First-principles data

| crystal | case | theory | remark | saddle-point energy (isolated molecule + pristine glass taken as zero) [eV] |
|---|---|---|---|---|
| amorphous-phase Y2O3 | reaction Y-O + NH3 → Y-NH2 + H-O of one molecule with one Y-O bond, site-averaged over 3 representative bonds | r2SCAN on r2SCAN+rVV10 geometries | barely checked against measurements; a learned potential made the glass; probably about 0.2 eV too low, to judge by coupled cluster on molecules; the search is unsure in glasses with a metal; many such bonds gave no path; at some sites the attacked bond doesn't fully break; at some sites it includes a lasting rearrangement of the glass | 1.95 |